Calculated properties

- tetragonal GaNb2 (#136): DFT (r2SCAN) mean Bader charge (Nb) 0.39 e, mean Bader charge (Ga) -0.78 e
- La3PtGa3 (C2/m): DFT (r2SCAN) mean Bader charge (La) 1.35 e, mean Bader charge (Pt) -1.63 e, mean Bader charge (Ga) -0.80 e
- K3B5O8(OH)2 (Fdd2): DFT (r2SCAN) mean Bader charge (K) 0.89 e, mean Bader charge (H) 0.65 e, mean Bader charge (B) 2.42 e, mean Bader charge (O) -1.60 e
- orthorhombic Zn2Pd3Sr3 (#63): DFT (r2SCAN) mean Bader charge (Sr) 1.30 e, mean Bader charge (Pd) -1.23 e, mean Bader charge (Zn) -0.11 e
- monoclinic WHgO3F2 (#11): DFT (r2SCAN) mean Bader charge (Hg) 1.31 e, mean Bader charge (W) 3.22 e, mean Bader charge (O) -1.03 e, mean Bader charge (F) -0.73 e
- LaGaOSe2 (Pca21): DFT (r2SCAN) mean Bader charge (La) 2.08 e, mean Bader charge (Ga) 1.08 e, mean Bader charge (O) -1.35 e, mean Bader charge (Se) -0.90 e
- Cr2PaTiO8 (I-4m2): r²SCAN+U mean Bader charge (Cr) 1.89 e, mean Bader charge (Pa) 3.04 e, mean Bader charge (Ti) 2.42 e, mean Bader charge (O) -1.15 e
- L12 GaPt3: DFT (r2SCAN) mean Bader charge (Pt) -0.33 e, mean Bader charge (Ga) 0.99 e
- TlFe(SeO4)2 (R-3): r²SCAN+U mean Bader charge (Tl) 0.87 e, mean Bader charge (Fe) 2.05 e, mean Bader charge (Se) 2.99 e, mean Bader charge (O) -1.11 e
- monoclinic IrKF5 (#15): DFT (r2SCAN) mean Bader charge (K) 0.92 e, mean Bader charge (Ir) 2.17 e, mean Bader charge (F) -0.62 e
- tetragonal BiCa4As2 (#122): r²SCAN+rVV10 mean Bader charge (Ca) 1.38 e, mean Bader charge (Bi) -1.70 e, mean Bader charge (As) -1.91 e
- hexagonal Pd2Mg4GeSi (#187): DFT (r2SCAN) mean Bader charge (Mg) 1.53 e, mean Bader charge (Pd) -2.37 e, mean Bader charge (Ge) -0.73 e, mean Bader charge (Si) -0.67 e
- VCrRh6 (P4/mmm): DFT (r2SCAN) mean Bader charge (V) 1.29 e, mean Bader charge (Cr) 1.02 e, mean Bader charge (Rh) -0.39 e
- tetragonal Sn2ZnHo (#129): DFT (r2SCAN) mean Bader charge (Ho) 1.45 e, mean Bader charge (Zn) -0.19 e, mean Bader charge (Sn) -0.63 e
- monoclinic Sn4Mg2Sr3 (#12): DFT (r2SCAN) mean Bader charge (Sr) 1.35 e, mean Bader charge (Mg) 1.42 e, mean Bader charge (Sn) -1.72 e
- orthorhombic In2Pt3Pd3 (#47): DFT (r2SCAN) mean Bader charge (Pd) -0.18 e, mean Bader charge (Pt) -0.50 e, mean Bader charge (In) 1.01 e
- rhombohedral RuMgSr2O6 (#148): DFT (r2SCAN) mean Bader charge (Sr) 1.64 e, mean Bader charge (Mg) 1.76 e, mean Bader charge (Ru) 2.26 e, mean Bader charge (O) -1.22 e
- Ni2Pd6Zn (Fmmm): DFT (r2SCAN) mean Bader charge (Ni) 0.31 e, mean Bader charge (Pd) -0.20 e, mean Bader charge (Zn) 0.55 e
- monoclinic Sc4ZnSe2S (#10): DFT (r2SCAN) mean Bader charge (Zn) -1.78 e, mean Bader charge (Sc) 1.58 e, mean Bader charge (Se) -1.47 e, mean Bader charge (S) -1.59 e
- monoclinic SnCoY (#12): DFT (r2SCAN) mean Bader charge (Y) 1.58 e, mean Bader charge (Co) -0.91 e, mean Bader charge (Sn) -0.67 e
- hexagonal Ga3Pd2RhHf3 (#174): DFT (r2SCAN) mean Bader charge (Hf) 1.69 e, mean Bader charge (Rh) -1.77 e, mean Bader charge (Pd) -1.38 e, mean Bader charge (Ga) -0.18 e
- MnCo3Ge2 (P-3m1): DFT (r2SCAN) mean Bader charge (Mn) 0.62 e, mean Bader charge (Co) -0.20 e, mean Bader charge (Ge) -0.01 e
- monoclinic AlCuNi3Y (#10): DFT (r2SCAN) mean Bader charge (Y) 1.71 e, mean Bader charge (Ni) -0.90 e, mean Bader charge (Cu) -0.66 e, mean Bader charge (Al) 1.65 e
- NbSbF10 (P-1): r²SCAN+rVV10 mean Bader charge (Nb) 3.13 e, mean Bader charge (Sb) 3.41 e, mean Bader charge (F) -0.65 e